Simulation summary

## C interstitial near the nitrided SiO₂/4H-SiC interface on the polar faces, 1.8 Å into the amorphous SiO2 from interface 1, the Si face, (0001), of 4H-SiC against nitrided SiO2, bonded to 1 C + 1 H at charge +2, bonded to 1 C + 2 Si at charge -2
DFT-HSE06 results
remark: one site in one model
total spin magnetisation in charge state -2: 0.00 μB
distance from the C atom to its nearest bonded neighbour, C, charge state -2: 1.349 Å
net atomic charge on the C atom from IAO population analysis, charge state -2: -0.56 e

## Cl interstitial near the amorphous SiO₂/amorphous InGaZnO₄ interface, 0.1 Å into the amorphous InGaZnO4 from interface 2, bonded to 1 O at charge +1, bonded to 1 In + 1 Si at charge -1
DFT-HSE06 results
remark: one site in one model
total spin magnetisation in charge state +1: 0.00 μB
distance from the Cl atom to its nearest bonded neighbor, O, in the +1 charge state: 1.748 Å
net atomic charge on the Cl atom from IAO population analysis, charge state +1: 0.33 e

## a Si vacancy near the interface of SiO2 on Si(111), 4.0 Å into the Si from interface 1, at a site bonded to 4 Si
DFT-HSE06 results
remark: one site in one model
total spin magnetisation in charge state +2: 0.00 μB
shortest Si···Si separation across the vacancy, charge state +2: 2.84 Å